Simulation summary

1. tetragonal Ag₂MgInSe₄ (I4̄, tetragonal): r2SCAN+rVV10 first-neighbor distance r(Mg–Se) 2.56 angstrom, first-neighbor distance r(In–Se) 2.59 angstrom, first-neighbor distance r(Ag–Se) 2.60 angstrom
2. hexagonal potassium cobalt formate (KCo(HCO₂)₃) (P6₃22, hexagonal): r2SCAN+U density of states effective mass for electrons 17 m₀, effective conduction band density of states (300 K) 1.7e+21 per cm³, energy separation to the next conduction band of the same spin 0.84 eV, hole DOS effective mass 31 m₀, effective DOS Nv (T = 300 K) 4.4e+21 per cm³, energy separation to the next valence band of the same spin 0.00 eV
3. orthorhombic Ti₃Ta (Imm2, orthorhombic): r2SCAN shear modulus 39.3 GPa, E 107 GPa, Poisson's ratio 0.36, crystal density 7.67 g/cc, bulk modulus 126 GPa, universal anisotropic index 0.75
4. tetragonal NbIrAuZn (P4mm, tetragonal): r2SCAN Fermi-level density of states 0.43 per eV per atom
5. rhombohedral NiCoPd₂Te₆ (R3, rhombohedral): r2SCAN ΘCW 137 K
6. orthorhombic PdPtZn (Cmcm, orthorhombic): r2SCAN ρλ product along the least favorable axis 9.95 ×10⁻¹⁶ Ω m²
7. monoclinic C₈H₁₂HgN₂S₂ (C2/c, monoclinic): r2SCAN+rVV10 number of electrons in occupied 2p states per C atom 2.8, carbon 2p band centre (filled states only, valence band top at zero) -5.33 eV, number of electrons in occupied 3p states per S atom 4.5, sulfur 3p band centre (filled states only, valence band top at zero) -2.10 eV
8. CrIrPd2 (P4/mmm): r2SCAN width of the hyperbolic region 0.00 eV, average interband ε₂ between 800 and 2500 nm 60
9. Li4CoFeO6 (P1): r2SCAN+U mean atomic volume 8.3 Å^3/atom
10. tetragonal Ti₄ON (I4₁md, tetragonal): r2SCAN ε″ (interband, 3 eV) 13, ε″ (interband, 5 eV) 7.9
11. orthorhombic Ca₂Ni₃ (Cmce, orthorhombic): r2SCAN number of electrons in occupied 3d states per Ni atom 9.0, Ni 3d-band center vs. EF (occupied states) -1.61 eV
12. orthorhombic ZnScInO₄ (Imma, orthorhombic): r2SCAN calculated direct gap Eg^dir 3.12 eV